First-principles data

Crystal & Space group & System & Theory & Remark & ΔE$_{sub}$ [eV] \\
\hline
ordered Zr$_{0.125}$Ti$_{0.875}$N & Cmmm, no. 65 & substitutional S on the N site (site 1 of 3), substituted fraction x = 1/16 & MACE-MPA-0 (machine-learned potential) & - & 1.95 \\
Sn$_{4}$Ag$_{11}$Ni & Pmm2, no. 25 & substitutional Au on the Ag site (site 1 of 7), substituted fraction x = 1/22 & HSE06 & - & -0.19 \\
Cd$_{3}$SbClI$_{2}$ & Pm, no. 6 & substitutional Br on the I site (2-fold site), substituted fraction x = 1/8 & r²SCAN+D4 & doubtful: it includes the strain energy of another functional's geometry & -0.30 \\
VTaGe & P$\bar{6}$2m, no. 189 & substitutional Cr on the vanadium site, substituted fraction x = 1/9 & PBEsol & - & 0.42 \\
LiAgGa2S4 & I-4 & Zn substituting for Ag, 1 in 4 & vdW-DF-C09 & doubtful: it includes the strain energy of another functional's geometry & 0.48 \\
AgNaO & Cmme, no. 67 & substitutional Co on the Ag site, substituted fraction x = 1/8 & LDA & doubtful: it includes the strain energy of another functional's geometry & 0.44 \\
CsGdMnSe3 & Cmcm & Sb substituting for Se (next to 2 Mn), 1 in 18 & r2SCAN & not the ground state; doubtful & 2.86 \\
L12 PdCu3 & Pm-3m & In substituting for Pd, 1 in 8 & PBEsol & - & 0.16 \\
SnTi$_{2}$ & Cmcm, no. 63 & substitutional Ga on the Sn site, substituted fraction x = 1/12 & PBEsol & - & 0.06 \\
Cu3Au-type Pt$_{3}$Ti & - & substitutional Si on the Pt site, substituted fraction x = 1/24 & r2SCAN & - & 1.69 \\
Al$_{9}$Pd$_{13}$ & P$\bar{3}$m1, no. 164 & substitutional Zn on the Al site (site 1 of 3), substituted fraction x = 1/18 & PET-OMat-S (machine-learned potential) & - & 0.61 \\
ZrHf$_{3}$CN$_{2}$ & R3m, no. 160 & substitutional O on the N site (next to 6 Hf), substituted fraction x = 1/8 & MS-PBEl & doubtful: it includes the strain energy of another functional's geometry & -1.35 \\